a Ga dangling bond (backed by three N) with added H near the interface of SiO2 on the polar faces of GaN (SiO2/GaN interface 1, gallium-polar (0001) orientation of the GaN, 0.7 Å into the GaN) was studied in TASK (remark: one site in one model; a metastable level in HSE06; a lower structure may be missing; the passivant doesn't stay bonded at the defect; the defect moves or rebonds away from this site; its depth differs with its charge; the same calculation in HSE06 missed its lab check), where its defect transition level (+2/+1) above EV of GaN equals 2.01 eV.
Within HISS, an O vacancy near the interface of Al2O3 on GaN(0001) (2.9 Å into the amorphous Al2O3 from interface 2, the N face, (000-1), of GaN against Al2O3, at a site bonded to 3 Al) (remark: one site in one model; a metastable level in HSE06; the same calculation in HSE06 missed its lab check) is found to have a defect transition level (+1/0) above EV of GaN of 1.74 eV.